Ti(OiPr)4 adsorbed on a free sheet of graphene, coverage 0.68 per nm², intact | r2SCAN+rVV10 | d_min(Ti_ads···C_surf), nonbonded 3.74 Å | largest Ti-O bond length change upon adsorption -0.024 Å